Computed values

Al3P2As in Pmn21, (100) surface, 9.9 Å film by PBE -> mean distance to the closest neighbouring atom 2.374 angstrom, slab thickness d between the centres of the outermost atoms 8.529 angstrom, minimum nearest-neighbour distance 2.331 angstrom